Simulation summary

## amorphous Al₂O₃ surface with an OH density of 7.2 nm⁻², reaction O-H* + SiCl4 → O-SiCl3* + HCl, lateral cell area: 1.11 nm²
optB88-vdW//r²SCAN+rVV10 results
remark: r2SCAN+rVV10 missed its lab check on barriers; a lower path may exist; an adduct forms first, over the path's highest saddle; one patch of a glass that a learned potential made; other bonds change too; the slab has a lower form
transition-state energy (relative to the separated reactants, after an earlier step): -0.70 eV

## clean TiN(100), reaction [C2H5S]* + Mo(CO)6 → [C2H5S]Mo(CO)5* + CO at a full inhibitor layer of ethanethiol (bound by EtSH → C2H5S* + ½ H2; 5.0 per nm²), lateral cell area: 1.78 nm²
optB88-vdW//r²SCAN+rVV10 results
remark: not checked against measurements; an unconfirmed saddle; other bonds change too
transition-state energy (relative to the separated reactants): 1.03 eV

## bare Cu(111), reaction Ru(PhEt)(Et-chd) → Ru(PhEt)* + Et-chd* (Ru(PhEt)(Et-chd) = (1-ethyl-1,4-cyclohexadiene)(ethylbenzene)ruthenium) at a full inhibitor layer of acetic acid (bound by AcOH → C2H3O2* + ½ H2; 6.7 per nm²), 1.48 nm² cell
optB88-vdW//r²SCAN+rVV10 results
remark: not checked against measurements; a surface atom is drawn up, over an unknown barrier; from a constrained structure, not a true saddle
transition-state energy (relative to the separated reactants): 1.77 eV
activation barrier (from the adsorbed state): 2.54 eV
shift of the transition-state energy by the inhibitor (inhibited less uninhibited surface, each at its best site): 1.95 eV

## clean Ru(0001), reaction Ru(acac)3 → C15H20O6Ru* + H* (by C-H scission; Ru(acac)3 = tris(acetylacetonato)ruthenium) at a full inhibitor layer of bis(dimethylamino)dimethylsilane (bound by SiMe2(NMe2)2 → SiC6H17N2* + ½ H2; 1.9 per nm²), less one molecule per cell,, lateral cell area: 1.57 nm²
r²SCAN+rVV10 results
remark: not checked against measurements; the top may be a constrained point on the way into the layer
transition-state energy (relative to the separated reactants): -0.54 eV
shift of the transition-state energy by the inhibitor (inhibited less uninhibited surface, each at its best site): 3.08 eV

## amorphous HfO₂ surface with an OH density of 6.7 nm⁻², reaction O-H* + HfCpCl3 → O-HfCl3* + CpH (HfCpCl3 = trichloro(cyclopentadienyl)hafnium) at a full inhibitor layer of acetylacetone (enol) (bound by Hacac + OH* → C5H7O2* + H2O; 3.3 per nm²), lateral cell area: 1.19 nm²
optB88-vdW//r²SCAN+rVV10 results
remark: not checked against measurements; a surface atom is drawn up, over an unknown barrier; an unconfirmed saddle; one patch of a glass that a learned potential made
transition-state energy (relative to the separated reactants): 1.40 eV
shift of the transition-state energy by the inhibitor (inhibited less uninhibited surface, each at its best site): 2.57 eV

## clean W(110), reaction ZrCp(NMe2)3 → Zr(C5H5)(NMe2)2* + NMe2* (ZrCp(NMe2)3 = (cyclopentadienyl)tris(dimethylamido)zirconium) at a full inhibitor layer of butanethiol (bound by BuSH → C4H9S* + ½ H2; 6.1 per nm²), lateral cell area: 1.48 nm²
rev-vdW-DF2//r²SCAN+rVV10 results
remark: not checked against measurements; a surface atom is drawn up, over an unknown barrier; from a constrained structure, not a true saddle
transition-state energy (relative to the separated reactants): 9.66 eV
activation barrier (from the adsorbed state): 10.10 eV
shift of the transition-state energy by the inhibitor (inhibited less uninhibited surface, each at its best site): 12.33 eV

## clean Mo(110), reaction MoF6 → MoF5* + F* at a full inhibitor layer of acetic acid (bound by AcOH → C2H3O* + O* + ½ H2; 3.9 per nm²), lateral cell area: 1.54 nm²
optB88-vdW//r²SCAN+rVV10 results
remark: not checked against measurements; from a constrained structure, not a true saddle
transition-state energy (relative to the separated reactants): -0.99 eV
shift of the transition-state energy by the inhibitor (inhibited less uninhibited surface, each at its best site): 1.76 eV

## amorphous Si3N4 with 4.3 NH2 and 4.3 NH per nm², reaction N-H* + Ru(EtCp)2 → N-Ru(EtCp)* + EtCpH (Ru(EtCp)2 = bis(ethylcyclopentadienyl)ruthenium) at a full inhibitor layer of octylphosphonic acid (bound by OctPO3H2 + NH2* → PC8H18O3* + NH3; 4.3 per nm²), less one molecule per cell,, 1.16 nm² cell
HSE06-D3(BJ)//r²SCAN+rVV10 results
remark: not checked against measurements; from a constrained structure, not a true saddle; its edge-sharing tetrahedra may be unusually reactive; one patch of a glass that a learned potential made; the reference layer relaxed to a lower form; the slab has a lower form
transition-state energy (relative to the separated reactants): 6.65 eV
activation barrier (from the adsorbed state): 7.26 eV
shift of the transition-state energy by the inhibitor (inhibited less uninhibited surface, each at its best site): 4.97 eV

## disordered RuO₂ adlayer on Ru(0001) with surface OH coverage of 3.8 per nm² (model of native RuOx on Ru), reaction O-H* + Ru(EtCp)2 → O-Ru(EtCp)* + EtCpH (Ru(EtCp)2 = bis(ethylcyclopentadienyl)ruthenium) at a full inhibitor layer of pyridine (bound by pyridine → pyridine*; 1.9 per nm²), lateral cell area: 1.57 nm²
optB88-vdW//r²SCAN+rVV10 results
remark: not checked against measurements; an unconfirmed saddle; its electronic state is in doubt; one patch of a glass that a learned potential made; the reference layer relaxed to a lower form
transition-state energy (relative to the separated reactants): 0.42 eV
activation barrier (from the adsorbed state): 1.81 eV
shift of the transition-state energy by the inhibitor (inhibited less uninhibited surface, each at its best site): 0.32 eV

## hydroxylated rutile SnO₂ (110) slab with 4.7 terminal OH/nm² and 4.7 bridging OH/nm², reaction O-[C3H9Si]* + MoCl5 → O-MoCl4* + [C3H9Si]Cl at a full inhibitor layer of (dimethylamino)trimethylsilane (bound by SiMe3(NMe2) + H* → SiC3H9* + C2H7N; 2.3 per nm²), lateral cell area: 1.29 nm²
r²SCAN+rVV10 results
remark: not checked against measurements; from a constrained structure, not a true saddle; sensitive to the slab's thickness
transition-state energy (relative to the separated reactants): 2.45 eV
activation barrier (from the adsorbed state): 2.85 eV

## amorphous SiO2 with 4.1 OH per nm², reaction O-H* + Y(MeCp)3 → O-Y(MeCp)2* + MeCpH (Y(MeCp)3 = tris(methylcyclopentadienyl)yttrium) at a full inhibitor layer of (dimethylamino)trimethylsilane (bound by SiMe3(NMe2) + H* → SiC3H9* + C2H7N; 2.8 per nm²), 1.45 nm² cell
rev-vdW-DF2//r²SCAN+rVV10 results
remark: not checked against measurements; a spectator ligand has slipped on or left its metal; one patch of a glass that a learned potential made; the slab has a lower form
transition-state energy (relative to the separated reactants): 2.68 eV
activation barrier (from the adsorbed state): 3.37 eV
shift of the transition-state energy by the inhibitor (inhibited less uninhibited surface, each at its best site): 3.43 eV

## bare cubic TaN(100), distorted, reaction butanal → C4H7O* + H* (by C-H scission, with the H going to the surface's N), 1.54 nm² cell
optB88-vdW//r²SCAN+rVV10 results
remark: r2SCAN+rVV10 missed its lab check on barriers; its electronic state is in doubt; the ideal slab's distortion is peculiar to this cell
transition-state energy (relative to the separated reactants): -1.31 eV

## amorphous MoO3 with 4.1 OH per nm² (a model of molybdenum's native oxide), reaction Ru(tmm)(CO)3 → Ru(tmm)(CO)2* + CO (Ru(tmm)(CO)3 = tricarbonyl(trimethylenemethane)ruthenium) at a full inhibitor layer of butanethiol (bound by BuSH + OH* → C4H9S* + H2O; 4.1 per nm²), 1.46 nm² cell
rev-vdW-DF2//r²SCAN+rVV10 results
remark: not checked against measurements; an unconfirmed saddle; one patch of a glass that a learned potential made
transition-state energy (relative to the separated reactants): 2.15 eV
activation barrier (from the adsorbed state): 2.80 eV
shift of the transition-state energy by the inhibitor (inhibited less uninhibited surface, each at its best site): 1.29 eV

## amorphous Ta₂O₅ with 4.7 OH per nm² after the reaction O-H* + Ru(EtCp)(dmpd) → O-Ru(EtCp)* + Hdmpd, reaction Ru(EtCp)* + H2 → RuH* + EtCpH, lateral cell area: 1.27 nm²
optB88-vdW//r²SCAN+rVV10 results
remark: not checked against measurements; from a constrained structure, not a true saddle; one patch of a glass that a learned potential made; the precursor's own reaction is doubtful; the slab has a lower form
transition-state energy (relative to the separated reactants): 0.42 eV

## wurtzite-type CoO(0001) surface with a bridging OH coverage of 5.7 nm⁻² (model of the native oxide of Co), reaction C4H9O3P* + H* + H2O → BuPO3H2 + OH* at a full inhibitor layer of butylphosphonic acid (bound by BuPO3H2 → PC4H10O3* + H*; 2.8 per nm²), lateral cell area: 1.40 nm²
r²SCAN+rVV10 results
remark: this method missed its lab check on layers' densities and losses; a higher saddle may lie on the way; an unconfirmed saddle
transition-state energy (relative to the separated reactants): 0.69 eV

## H-terminated Si₀.₅Ge₀.₅(100)-(2×1) (one H per dimer atom), reaction Si-H* + Hf(NEtMe)4 → Si-Hf(NEtMe)3* + HNEtMe (Hf(NEtMe)4 = tetrakis(ethylmethylamido)hafnium), lateral cell area: 1.22 nm²
r²SCAN+rVV10 results
remark: this method missed its lab check on barriers; one random arrangement of the alloy
transition-state energy (relative to the separated reactants): -0.27 eV

## amorphous Si2N2O with 1.7 NH2, 3.4 OH and 3.4 NH per nm², reaction O-[C3H9Si]* + Hf(NMe2)4 → O-Hf(NMe2)3* + [C3H9Si]NMe2 (Hf(NMe2)4 = tetrakis(dimethylamido)hafnium) at a full inhibitor layer of (dimethylamino)trimethylsilane (bound by SiMe3(NMe2) + H* → SiC3H9* + C2H7N; 2.5 per nm²), 1.18 nm² cell
optB88-vdW//r²SCAN+rVV10 results
remark: not checked against measurements; an unconfirmed saddle; its edge-sharing tetrahedra may be unusually reactive; one patch of a glass that a learned potential made; the slab has a lower form
transition-state energy (relative to the separated reactants): 1.64 eV
activation barrier (from the adsorbed state): 2.57 eV